DFT results

According to rVV10, a sheet of TaSn3S4Se4 (Pm) (1 layer) (remark: doubtful) has an electronic density of states near the Fermi level (within about 0.2 eV) of 0.258 states/eV per atom.

At the DFT-HSE06 level, a (100) thin film of Mn2Pt5Zn (about 8 Å thick ({110} on the underlying cubic axes), with Cr for the outermost Mn) shows an electronic density of states near the Fermi level (within about 0.2 eV) of 0.382 states/eV per atom, a spin polarization near E_F of -5.96 % and a maximum atom-resolved spin moment of 4.325 μ_B.

According to DFT-PBEsol, LaIrRhSb2(100) surface (No. 129) (6.8 Å film) has an electronic density of states near the Fermi level (within about 0.2 eV) of 0.818 states/eV per atom.

At the r²SCAN+rVV10 level, the (100) surface of MnNiCu2 (I-4m2) (3.6 Å film) shows an electronic density of states near the Fermi level (within about 0.2 eV) of 0.477 states/eV per atom and a maximum atom-resolved spin moment of 4.251 μ_B.

According to DFT-PBEsol, a (10-11) thin film of IrPd2Sn4 (about 11 Å thick (on the ordered crystal's own axes)) has an electronic density of states near the Fermi level (within about 0.2 eV) of 0.512 states/eV per atom.

According to DFT-r2SCAN, a (100) thin film of CaPtAl (about 7 Å thick, with Si for the outermost Al) has an electronic density of states near the Fermi level (within about 0.2 eV) of 0.339 states/eV per atom.

At the DFT-PBEsol level, the (100) surface of Pt8Ag (I4/mmm) (10.1 Å film) shows an electronic density of states near the Fermi level (within about 0.2 eV) of 1.203 states/eV per atom.

At the r²SCAN+rVV10 level, VMnRuCo (F-43m) shows an electronic density of states near the Fermi level (within about 0.2 eV) of 0.323 states/eV per atom, a Fermi-surface average of v_F of 2.892 10⁵ m/s, a spin polarization near E_F of 39.69 % and a maximum atom-resolved spin moment of 3.568 μ_B.

At the DFT-HSE06 level, LaPt2Ge(001) surface (No. 63) (12.5 Å film) shows an electronic density of states near the Fermi level (within about 0.2 eV) of 0.341 states/eV per atom.

According to DFT (LDA), the (100) surface of SrCeI4 (C2/c) (8.3 Å film) has an electronic density of states near the Fermi level (within about 0.2 eV) of 2.049 states/eV per atom, a spin polarization near E_F of 94.43 % and a maximum atom-resolved spin moment of 1.145 μ_B.

At the DFT-HSE06 level, the (100) surface of Pt2Au (I4/mmm) (4.2 Å film) shows an electronic density of states near the Fermi level (within about 0.2 eV) of 0.929 states/eV per atom.

At the DFT-PBEsol level, the (11-20) surface of Hf4InC2As (P-6m2) (8.3 Å film) shows an electronic density of states near the Fermi level (within about 0.2 eV) of 0.483 states/eV per atom.

According to WC, a (110) thin film of BaSrIn (about 14 Å thick, with Na for the outermost Ba) has an electronic density of states near the Fermi level (within about 0.2 eV) of 1.185 states/eV per atom.

According to DFT-r2SCAN, ZrNbCAs(11-20) surface (No. 164) (5.0 Å film) has an electronic density of states near the Fermi level (within about 0.2 eV) of 0.530 states/eV per atom.

At the DFT-PBEsol level, AuBi2Te (R-3m) (remark: doubtful: it relaxed to a cell whose proportions differ from the given one's by over 8%) shows an electronic density of states near the Fermi level (within about 0.2 eV) of 0.520 states/eV per atom, a Fermi-surface average of v_F of 10.93 10⁵ m/s, a G_VRH of 14.60 GPa, an E_Hill of 40.78 GPa, an elastic constant C11 of 82.74 GPa and an elastic constant C12 of 44.72 GPa.

At the rev-vdW-DF2 level, PtCu3(100) surface (No. 139) (9.3 Å film) (remark: doubtful) shows an electronic density of states near the Fermi level (within about 0.2 eV) of 0.309 states/eV per atom.

According to DFT-PBEsol, Ti3MoC4 (No. 166) has an electronic density of states near the Fermi level (within about 0.2 eV) of 0.289 states/eV per atom, a G_VRH of 207.8 GPa, an E_Hill of 503.9 GPa, an elastic constant C11 of 568.0 GPa, an elastic constant C12 of 141.0 GPa and an elastic constant C13 of 168.7 GPa.

At the GAM level, Hf2NiGe2 (No. 12) shows an electronic density of states near the Fermi level (within about 0.2 eV) of 0.515 states/eV per atom.

At the DFT-HSE06 level, a (001) film of Sc2N (about 7 Å thick, with Al for the outermost Sc) shows an electronic density of states near the Fermi level (within about 0.2 eV) of 0.176 states/eV per atom.

At the DFT-HSE06 level, a (001) thin film of Mg2Pd2Ga3 (about 12 Å thick (on the ordered crystal's own axes)) shows an electronic density of states near the Fermi level (within about 0.2 eV) of 0.290 states/eV per atom.

According to vdW-DF-cx, Sc4TiAs5 (No. 87) has an electronic density of states near the Fermi level (within about 0.2 eV) of 0.335 states/eV per atom.

At the DFT-HSE06 level, GeSi3C (No. 166) shows an electronic density of states near the Fermi level (within about 0.2 eV) of 0.026 states/eV per atom.

According to TM, the (110) surface of IrRh2Pt (P4/mmm) (5.7 Å film) has an electronic density of states near the Fermi level (within about 0.2 eV) of 1.443 states/eV per atom.

According to DFT-PBEsol, Ti5Ni6Al(001) surface (No. 71) (17.9 Å film) has an electronic density of states near the Fermi level (within about 0.2 eV) of 1.134 states/eV per atom.